Simulation summary

* CoTaSi (space group Pnma, orthorhombic), Ti at the Ta position (Ti$_{\mathrm{Ta}}$), 1 in every 8 substituted: r2SCAN density of states within about 0.4 eV of the Fermi energy 0.443 states/eV per atom
* CuPt$_6$Co$_5$ (space group Cmmm, orthorhombic): PET-OMat-S (machine-learned potential) (remark: without LO-TO splitting) highest phonon wavenumber at q = 0 (without LO–TO splitting) 240 cm⁻¹
* Ru$_3$V (space group P6$_3$/mmc, hexagonal), (10$\bar{1}$0) face, 14.0 Å slab: PBEsol density of states within about 0.2 eV of the Fermi energy 1.274 states/eV per atom
* Cu$_5$Pt$_3$Ni$_3$W (space group Cm, monoclinic): OFR2 (remark: doubtful: the average over energy may be far from the value at the Fermi level itself, and can even change the other way) density of states within about 0.4 eV of the Fermi energy 0.593 states/eV per atom